## amorphous InGaZnO4 of low density (4.75 g/cm³), O atom (bonded to 1 In and 2 Ga; 2.58 Å from the defect) at an O vacancy holding two H (charge 0; as two H on metals; the missing O was bonded to 2 In, 1 Ga and 1 Zn; nearest metals In at 2.0 Å, Ga at 2.3 Å, In at 2.5 Å, Zn at 2.5 Å and Zn at 3.4 Å)
LAK on r2SCAN geometries results
remark: such values missed their lab check; a learned potential made the glass
C_Q(¹⁷O): -5.50 MHz